Simulation summary

4H-carborundum (P6<sub>3</sub>mc), magnesium-vacancy pair (Mg<sub>Si</sub>–v<sub>Si</sub>), kk configuration on Si sites, total magnetic moment 1 μ_B for q = -1 and 2 μ_B for q = -2, metastable configuration for q = -2 by HISS (remark: the same atoms are lower as another defect; may be a broken-symmetry spin state; the spin is unsure; the pair isn't bound at some charges) => mass-weighted displacement ΔQ between the charge states (-1/-2) 1.51 amu^½ Å, largest displacement of an atom between the charge states (-1/-2) 0.26 Å
aqueous-phase scission of the tin–oxygen bond in SnF<sub>3</sub>-OSn(OH)<sub>3</sub> (a molecular model for SnO<sub>2</sub>) by the F⁻ ion, 3 added explicit waters, c(etchant) = 1 mol/L, via initial addition of the new group to the metal by ωB97M-V/C-PCM//B3LYP-D4 (remark: this method missed its lab check; the change with temperature is unreliable; rough, as its top isn't a saddle; the metal has fewer neighbors than in many solids, so may react far more easily than its film; the metal may hold too few waters; ωB97M-V's barriers on metals are below measured ones; forms with a further bridge, which can be much lower, were left out) => log10 of the Eyring rate per bond in s⁻¹ (80 °C, 1 mol/L of etchant) -0.2
β-Si<sub>3</sub>N<sub>4</sub>(0001) surface terminated with 6.0 NH<sub>2</sub> and 6.0 NH per nm², band of the rock of NH2 bonded to Si (2 modes per cell) at the reacting site before the step N-H* + SiMe3Cl → N-SiMe2Cl* + CH4, simulation cell of 1.5 nm² by r²SCAN+rVV10 (remark: less sure, as it couples to atoms that were held) => share of the named motion in the band 78 %
initially bare In0.5Ga0.5As(110), after adsorbing 11.0 Cl per nm², removal of one surface atom as GaCl3(g), 1.46 nm² cell by r²SCAN+rVV10 (remark: not checked against measurements; a rebuilt layer, which a real surface needn't reach; an upper bound; the alloy is an ordered stand-in) => removal energy (at the easiest site found, with any ligands taken from the surface) 1.42 eV
2H-aluminium nitride, manganese on the aluminum site, charge +2, spin 1, about C3v symmetry, nucleus: Al with 4 N at 1.86 to 1.98 Å, 3.15 Å from the atom with the most spin, mean of 6 alike by HSE06 (remark: the isotropic part lacks core polarization) => principal ²⁷Al hyperfine value (smallest in size) 6.48 MHz, principal ²⁷Al hyperfine value (middle in size) 6.73 MHz, principal ²⁷Al hyperfine value (largest in size) 9.57 MHz
NiCp2 adsorbed on Ni/Si-terminated NiSi(111) precovered with 7.8 Ni per nm², A = 1.54 nm² by rev-vdW-DF2 (remark: an adsorbate's ring lies on the surface, and has nearly left its metal) => shortest bond from adsorbate Ni to surface Si 2.29 Å, shortest bond from adsorbate Ni to surface Ni 2.47 Å, shortest bond from adsorbate C to surface Ni 2.05 Å, longest C-C bond length within the adsorbate 1.48 Å, longest Ni-C bond length within the adsorbate 2.27 Å
La in place of Ta in the a-SiO<sub>2</sub> stack between TaN(001) electrodes, with an added 4.0 O/nm², electrode termination layer at interface 1, bonded to 5 N and 1 O atoms, sheet density 8.0×10¹³/cm² by PBEsol (remark: one site in one model; includes another atom's leaving its site; not checked against measurements) => formation energy at the electrode's Fermi level (against double hcp La and bcc Ta) -2.51 eV
ZrN (Fm-3m), free-standing 0.45 nm diameter [100] nanowire, 6 atoms per repeat, as Zr3N3, 300 K, current along the wire by RPBE on rescaled r²SCAN geometries (remark: not checked against measurements; run without spin, though it may be magnetic) => ballistic conductance (Fermi level shifted by -0.2 eV) 1.00 G₀, ballistic conductance (Fermi level shifted by -0.1 eV) 1.02 G₀, ballistic conductance (Fermi level shifted by +0.1 eV) 1.98 G₀, ballistic conductance (Fermi level shifted by +0.2 eV) 2.00 G₀